Computed values

Task: estimate the HISS result for the intermetallic MgRuGa (100) surface (Amm2, No. 38) (6.3 Å film).
Answer: mean density of states in a window of roughly ±0.2 eV centred on E_F 0.490 states/eV per atom

Task: estimate the DFT (PBEsol) result for the (010) face of silver gold sulfide AgAuS2 (C2/m, No. 12) (5.4 Å film).
Answer: mean density of states in a window of roughly ±0.2 eV centred on E_F 0.781 states/eV per atom

Task: estimate the DFT (PBEsol) result for the (001) surface of AuCu3Al2 (I41/amd) (23.0 Å film) (remark: doubtful).
Answer: mean density of states in a window of roughly ±0.2 eV centred on E_F 0.257 states/eV per atom

Task: estimate the DFT (r2SCAN) result for the (100) surface of BaZn2InSn (P4/nmm) (4.6 Å film).
Answer: mean density of states in a window of roughly ±0.2 eV centred on E_F 0.553 states/eV per atom

Task: estimate the r2SCAN+rVV10 result for the (001) face of niobium silicide NbSi (P213, No. 198) (10.0 Å film).
Answer: mean density of states in a window of roughly ±0.2 eV centred on E_F 0.518 states/eV per atom

Q: What does DFT-LDA give for the (100) face of yttrium niobium silicide YNbSi (I4/mmm, No. 139) (7.9 Å film)?
A: The mean density of states in a window of roughly ±0.2 eV centred on E_F is 1.194 states/eV per atom.

Task: estimate the hybrid DFT (HSE06) result for the intermetallic Sc5Co4Pd (110) surface (P4/mmm, No. 123) (6.5 Å film).
Answer: mean density of states in a window of roughly ±0.2 eV centred on E_F 0.512 states/eV per atom

Task: estimate the r2SCAN+D3(BJ)-ATM result for the (110) surface of MgSc4Ag5 (P4/mmm) (9.4 Å film).
Answer: mean density of states in a window of roughly ±0.2 eV centred on E_F 0.833 states/eV per atom

Q: What does DFT (r2SCAN) give for Sc2SbTe (P63/mmc, No. 194)?
A: The mean density of states in a window of roughly ±0.2 eV centred on E_F is 0.571 states/eV per atom.

Task: estimate the DFT (r2SCAN) result for RuRh3 (P63/mmc).
Answer: mean density of states in a window of roughly ±0.2 eV centred on E_F 1.378 states/eV per atom

Q: What does BLYP give for a (001) surface slab of yttrium platinum silicide Y2PtSi (about 7 Å thick (on the ordered crystal's own axes), with Lu for the outermost Y)?
A: The mean density of states in a window of roughly ±0.2 eV centred on E_F is 0.407 states/eV per atom.

Task: estimate the BEEF-vdW result for the (0001) face of nickel gold antimonide Ni3AuSb8 (R-3, No. 148) (10.9 Å film).
Answer: mean density of states in a window of roughly ±0.2 eV centred on E_F 0.604 states/eV per atom

Q: What does DFT (PBEsol) give for the (10-10) surface of CoPt (P-3m1) (9.2 Å film) (remark: doubtful: the cells may differ in a second way, such as a distortion that only some of them made, so their differences needn't come from the stated change)?
A: The mean density of states in a window of roughly ±0.2 eV centred on E_F is 1.046 states/eV per atom, the near-E_F spin polarization is -45.20 % and the maximum site-projected spin moment is 1.954 μ_B.

Task: estimate the DFT (PBEsol) result for the C38-type manganese aluminum germanide (100) surface (7.7 Å film) (remark: doubtful).
Answer: mean density of states in a window of roughly ±0.2 eV centred on E_F 0.644 states/eV per atom

Task: estimate the DFT (PBEsol) result for the SrCoTeO5 (110) surface (C2/c, No. 15) (10.4 Å film).
Answer: mean density of states in a window of roughly ±0.2 eV centred on E_F 0.275 states/eV per atom, near-E_F spin polarization -98.46 % and maximum site-projected spin moment 2.406 μ_B

Q: What does SCAN+rVV10 give for the intermetallic SrCa8Pd6 (0001) surface (R-3, No. 148) (12.0 Å film)?
A: The mean density of states in a window of roughly ±0.2 eV centred on E_F is 0.459 states/eV per atom.